{"compound": "La5Pb3S", "space_group": "P63/mcm", "system": "Sb substituting for Pb, 1 in 12", "method": "HSEsol", "density of states N(E) averaged over approximately E_F ± 0.4 eV [states/eV per atom]": 0.532}
{"compound": "Zr5GaSn2", "space_group": "C2/c", "system": "neutral Zr vacancy (6-fold site), 32-atom cell, from the pure elements", "method": "r2SCAN+SOC", "remark": "doubtful: it includes the strain energy of another functional's geometry", "defect formation enthalpy ΔH_f [eV]": 2.31}
{"compound": "ordered AlP0.25As0.75", "space_group": "I-42m", "system": "germanium substitutional on phosphorus (GeP), 1-in-5 replacement", "method": "HSE", "remark": "doubtful: the moment doesn't fit the electron count, so bands are partly filled on this k-mesh", "computed widest gap in the density of states around E_F [eV]": 1.651, "computed energy separation between the highest filled and lowest empty states [eV]": 0.000, "M_tot per cell [Bohr magnetons]": 0.751, "highest spin magnetic moment among all atomic sites [Bohr magnetons]": 0.116}
{"compound": "silver indium telluride", "space_group": "I-42d", "system": "iron substitutional on silver (FeAg), 1-in-8 replacement", "method": "r2SCAN0", "remark": "doubtful", "computed widest gap in the density of states around E_F [eV]": 1.282, "observed": "undoped AgInTe2 (chalcopyrite, I-42d): band gap 0.96 eV"}
{"compound": "cesium hexachloroplumbate(IV)", "space_group": "P-3m1", "method": "GGA-PBEsol", "bulk modulus B_0 [GPa]": 12}
{"compound": "RuRh2 (11-20) surface", "space_group": "P-3m1", "system": "film 5.3 angstroms in thickness", "method": "HSE", "work function [eV]": 4.79}
{"compound": "SrEuAu2Zn4Ge2", "space_group": "Amm2", "method": "r²SCAN", "density of states N(E) averaged over approximately E_F ± 0.4 eV [states/eV per atom]": 0.787, "spin polarization P close to the Fermi level [%]": 62.32, "G_H [GPa]": 36.75, "VRH Young's modulus [GPa]": 94.96, "maximum zone-centre vibrational frequency of the computational cell [cm^-1]": 215.4, "highest spin magnetic moment among all atomic sites [Bohr magnetons]": 6.837}
{"compound": "Ir2CoZn", "system": "slab cut parallel to the (100) plane, thickness t ≈ 9 Å", "method": "optPBE-vdW", "remark": "doubtful", "work function [eV]": 5.28}